free-standing (001) slab of polar orthorhombic (Pca21) ZrO2 with 6 cation layers, polar along c, 1 O removed from each face per 27 Å² cell and 2 F added per O removed, polarity labels refer to the as-cut slab
functional: LDA on r2SCAN+rVV10 geometries
remark: not checked against measurements; the film left that phase as it relaxed, and what it became depends on the search; rough, as the bare film leaves this phase
substitution energy per O replaced with 2 F, relative to the clean slab, with HF as reactant and H2O as by-product (negative if exothermic): -2.996 eV